| formula | space group | case | functional | remark | defect formation energy [eV] |
|---|---|---|---|---|---|
| trigonal GeSi5 | P3m1 | neutral native Ge interstitial (Ge_i), 36-atom cell, Ge-rich | PBE | - | 3.12 |
| rutile hafnium oxide | - | neutral Hf vacancy (VHf), 24-atom cell, O-rich | PBEsol | - | 6.76 |
| monoclinic Al6P4AsSb | Cm | neutral P vacancy (VP) (site 4 of 4), 36-atom cell, from the pure elements | SevenNet-l3i5 (machine-learned potential) | - | 3.85 |
| Y2Te2S | - | neutral S-on-Te antisite in a sheet, 35-atom cell, from the pure elements | LDA | doubtful: it includes the strain energy of another functional's geometry | -1.35 |
| In2AlN3 | P3m1 | neutral N vacancy (site 6 of 6), 36-atom cell, from the pure elements | r2SCAN | - | 3.94 |
| trigonal MgCd2ZnS4 | P3m1 | neutral Mg vacancy (VMg), 32-atom cell, from the pure elements | PBE | doubtful: it includes the strain energy of another functional's geometry | 5.48 |
| NbSiC2 | P63mc | neutral Si-on-C antisite (next to 1 Nb and 3 Si), 32-atom cell, from the pure elements | PET-OMat-S (machine-learned potential) | - | 1.68 |
| rhombohedral Li2AuAlAs2 | R3m | neutral Au on the Al site (AuAl), 24-atom cell, from the pure elements | SevenNet-0 (machine-learned potential) | - | 0.21 |
| tetragonal ScGa2AlN4 | P-42m | neutral Sc on the Al site (ScAl), 32-atom cell, from the pure elements | PBEsol | - | -0.23 |
| Gd2O3 | Ia-3 | neutral O interstitial, 40-atom cell, Gd-rich | PET-OMat-S+D3(BJ) (machine-learned potential) | - | 5.84 |
| trigonal NbW2MoS8 | P3m1 | neutral S vacancy (VS) (site 5 of 8), 36-atom cell, from the pure elements | rev-vdW-DF2 | - | 3.31 |
| trigonal ZrTi2N3 | P-3m1 | neutral Ti on the Zr site (TiZr), 24-atom cell, from the pure elements | PBE | - | -0.01 |